Calculated properties

| Formula | Symmetry | Case | Functional | Remark | Result |
|---|---|---|---|---|---|
| cadmium diarsenide | I4122, no. 98 | (001)-plane biaxial strain: -2% | PBEsol | doubtful: the gap is so narrow that the bands may be crossed or inverted | theoretical smallest direct gap 0.732 eV |
| Al2Ga2InN5 | Cm, no. 8 | - | r2SCAN | - | highest zone-centre vibration of the computed cell 756.6 cm⁻¹; energy of mixing from Ga3Al2N5 and In3Al2N5 in the Imm2 structure 17.25 meV/atom |
| RuLaBa2O6 | R-3, no. 148 | (0001)-plane biaxial strain: +1.5% | GW (G₀W₀@r2SCAN) | not the ground state | theoretical band gap 1.87 eV |
| Sr6SiGeO2 | Imm2, no. 44 | under an applied pressure of 1 GPa | HSE06 | - | volume 25.2 Å³ per atom |